DFT results

- Ge3SiC4 (P-6m2, no. 187), neutral Vac_Ge (site 2 of 2), 32 atoms/cell: r2SCAN+rVV10 net magnetic moment of the simulation cell (spin only) 4 Bohr magnetons, largest local spin magnetic moment μ_spin 0.520 Bohr magnetons
- Nb5S2 (I4/mmm), (110) surface, 9.5 Å film: DFT (PBEsol) surface energy γ 1.70 J m-2
- BiYO2I2 (P4mm, no. 99), freestanding sheet, 1 monolayer: BEEF-vdW E_f -1.96 eV/atom
- NiRhSi2 (P4mm, no. 99): optPBE-vdW (remark: doubtful: the cell is unstable against strain in DFT) compression modulus 172 GPa
- Ti2CaSrO6 (I-42m, no. 121), neutral Vac_O (site 2 of 2), 40 atoms/cell: DFT (r2SCAN) (remark: doubtful: the moment doesn't fit the electron count, so bands are partly filled on this k-mesh) net magnetic moment of the simulation cell (spin only) 1.778 Bohr magnetons, largest local spin magnetic moment μ_spin 0.190 Bohr magnetons
- ZnPd9Zr2 (P4/mmm, no. 123), Li_Pd (site 4 of 4), 1 in every 36 substituted: DFT (PBEsol) unit cell dimension a 3.940 Å, lattice parameter c 11.73 Å, doped-site bond distance d_avg, averaged over the 12 nearest neighbours 2.759 Å, relative change in mean atomic volume -0.200 %
- Cu4Sc3Ge4 (Immm, no. 71), Li_Cu, 25% Li substitution: r2SCAN+SOC density of electronic states g(E) within roughly 0.4 eV on either side of the Fermi level 0.240 states/eV per atom
- AlCuTeS (P-4, no. 81): DFT (PBEsol) (remark: doubtful) orientationally averaged effective hole mass (harmonic average) 0.335 m₀
- Zn6W (Fm-3m, no. 225), neutral Vac_W, 28-site supercell, μ_Zn at the Zn-rich limit: PET-OMat-S (machine-learned potential) defect formation energy 2.19 eV
- NbLuN2 (P63/mmc, no. 194): DFT (r2SCAN) unit cell dimension a 3.149 Å, lattice parameter c 10.90 Å
- ZrFeCo4 (F-43m): r2SCAN+rVV10 largest local spin magnetic moment μ_spin 3.097 Bohr magnetons
- MnLiSb (P4/nmm, no. 129), neutral Sb_i, 24 atoms/cell: DFT (r2SCAN) maximum host-atom displacement 2.606 Å
- PtSc6Te2 (P-62m, no. 189): hybrid DFT (HSE06) (remark: doubtful: it includes the strain energy of another functional's geometry) E_f -0.99 eV/atom
- NaBiZr2O6 (C2/m), neutral Na interstitial, 30-atom cell: vdW-DF-C09 net magnetic moment of the simulation cell (spin only) 1 Bohr magnetons, largest local spin magnetic moment μ_spin 0.550 Bohr magnetons
- CuNiLi2O4 (P2/m, no. 10), Pt_Ni, 1 in every 4 substituted: DFT-LDA density of electronic states g(E) within roughly 0.4 eV on either side of the Fermi level 0.223 states/eV per atom
- InLa2SrN (P2/m, no. 10): r2SCAN+SOC density of electronic states g(E) within roughly 0.4 eV on either side of the Fermi level 0.494 states/eV per atom
- MgCu2O4 (Imma), neutral Mg-on-Cu antisite (6-fold site), 28-atom cell: PBEsol+DMFT largest lasting magnetic moment of any d shell in the paramagnetic regime 0.639 Bohr magnetons, max. instantaneous d moment 1.002 Bohr magnetons
- (100) IrFe7 surface (I4/mmm, no. 139), thickness t = 8.0 Å: DFT (PBEsol) density of electronic states g(E) within roughly 0.2 eV on either side of the Fermi level 1.065 states/eV per atom, largest local spin magnetic moment μ_spin 2.724 Bohr magnetons
- Pt2Se3Te (Pm, no. 6), Sb_Te, 1 in every 4 substituted: HSE06+D3(BJ) density of electronic states g(E) within roughly 0.4 eV on either side of the Fermi level 0.158 states/eV per atom
- GeAsSe, Te_As in a sheet, 1 in every 12 substituted: DFT (PBEsol) (remark: doubtful) ΔE_sub 0.45 eV
- BaPdO3 (C2/m), (100) surface, 19.5 Å film: DFT (r2SCAN) CBM depth below vacuum 2.26 eV
- InBi4Te7 (P-3m1), neutral Bi vacancy (site 1 of 2), 36-atom cell: HSE06+D3(BJ) (remark: doubtful: the average over energy may be far from the value at the Fermi level itself, and can even change the other way) density of electronic states g(E) within roughly 0.4 eV on either side of the Fermi level 0.117 states/eV per atom
- (010) Bi3Ni surface (Pnma, no. 62), thickness t = 10.2 Å: DFT (r2SCAN) surface energy γ 0.45 J m-2
- Ca8As5P (I-4, no. 82), Si_As (site 1 of 2), 1 in every 10 substituted: TM (remark: doubtful: it includes the strain energy of another functional's geometry) ΔE_sub 2.07 eV
- RuZr5Sb3 (P63/mcm, no. 193): rev-vdW-DF2 density of electronic states g(E) within roughly 0.4 eV on either side of the Fermi level 0.779 states/eV per atom
- (010) Zn2CaRb2S4 surface (C2/m, no. 12), thickness t = 4.0 Å: DFT (PBEsol) computed minimum direct band gap 2.631 eV
- zirconium trisulphide (ZrS3) (P21/m, no. 11), Te_Zr, 1 in every 8 substituted: r2SCAN+D3(BJ) ΔE_sub 6.63 eV
- double perovskite strontium aluminum niobate, As_O, 1 in every 24 substituted: DD-RSH-CAM net magnetic moment of the simulation cell (spin only) 1 Bohr magnetons
- AlBaGeF (P4/nmm, no. 129), neutral Cu_i, 32 atoms/cell: PBEsol+D3(BJ) (remark: doubtful) net magnetic moment of the simulation cell (spin only) 0.004 Bohr magnetons, largest local spin magnetic moment μ_spin 0.000 Bohr magnetons
- NbNi2, (001) film, about 11 Å thick (on the ordered crystal's own axes), with W for the outermost Nb: DFT (r2SCAN) density of electronic states g(E) within roughly 0.2 eV on either side of the Fermi level 0.650 states/eV per atom
- MoTa2Zr2C5 (C2/m, no. 12), neutral Mo_Ta, 30-atom supercell, elemental reference states: hybrid DFT (HSE06) (remark: doubtful: it includes the strain energy of another functional's geometry) defect formation energy 1.74 eV
- Ga2PtRh2IrMn2 (P-4m2, no. 115): DFT (PBEsol) density of electronic states g(E) within roughly 0.4 eV on either side of the Fermi level 0.397 states/eV per atom, spin polarization near the Fermi level 34.43 %, largest local spin magnetic moment μ_spin 3.625 Bohr magnetons